Formula  Symmetry  Case  Method  Remark  Result
AgBF5  P4/n  -  MS2  -  DOS near E_F (about ±0.4 eV) 0.093 states/eV per atom
Sr2Pt4PdGa3  P-4m2  Si substituting for Ga (8-fold site), 1-in-12 replacement  r²SCAN-L  -  DOS near E_F (about ±0.4 eV) 0.433 states/eV per atom
TcBr3  Pmmn  neutral Br-site vacancy (site 3 of 4), 32-atom host supercell  r²SCAN+rVV10  -  DOS near E_F (about ±0.4 eV) 0.843 states/eV per atom
VWIr2  P4/mmm  neutral W vacancy, 32-atom cell  hybrid DFT (HSE06)  -  DOS near E_F (about ±0.4 eV) 0.650 states/eV per atom
ZrSe2  C2/m  -  DFT (PBEsol)  -  DOS near E_F (about ±0.4 eV) 0.257 states/eV per atom; shear modulus (VRH average) 45.13 GPa; polycrystalline Young's modulus (Hill) 115.4 GPa; ν_VRH 0.279; polycrystalline longitudinal sound velocity 4.699 km s⁻¹; v_t (polycrystal) 2.603 km s⁻¹
Ru3CoAl4  P4/mmm  -  hybrid DFT (HSE06)  -  DOS near E_F (about ±0.4 eV) 0.474 states/eV per atom
HfZrTa4Al2C8  P1  -  DFT-LDA  -  DOS near E_F (about ±0.4 eV) 0.192 states/eV per atom
Hf3NbCN2  Imm2  -  r²SCAN+SOC  -  DOS near E_F (about ±0.4 eV) 0.424 states/eV per atom
Ir  I4/mmm  -  hybrid DFT (HSE06)  -  DOS near E_F (about ±0.4 eV) 0.724 states/eV per atom
Sr2Pt4Ga3Sn  P-4m2  -  mBEEF  -  DOS near E_F (about ±0.4 eV) 0.458 states/eV per atom
Sr2In  P31m  -  HSEsol  -  DOS near E_F (about ±0.4 eV) 0.718 states/eV per atom
Sn5Ge2Si5  Pm  Pb substituting for Sn (next to 1 Ge and 3 Sn), 1-in-10 replacement  DFT (r2SCAN)  -  DOS near E_F (about ±0.4 eV) 0.107 states/eV per atom
Ge8Si5C3  Cm  As substituting for Si (site 1 of 5), 1-in-15 replacement  BEEF-vdW  -  DOS near E_F (about ±0.4 eV) 0.158 states/eV per atom
CaNi3  R-3m  -  DFT (r2SCAN)  -  DOS near E_F (about ±0.4 eV) 0.865 states/eV per atom; near-E_F spin polarization -46.49 %; maximum local spin moment 0.431 μB
TiRhCo4  F-43m  Mg substituting for Ti, 1-in-4 replacement  BLYP  doubtful  DOS near E_F (about ±0.4 eV) 1.289 states/eV per atom; near-E_F spin polarization -60.16 %; total spin magnetic moment of the cell 25.51 μB; maximum local spin moment 1.567 μB
Ta5Mo4  P-3m1  Hf substituting for Ta (site 3 of 3), 1 in 20  r²SCAN+SOC  -  DOS near E_F (about ±0.4 eV) 0.817 states/eV per atom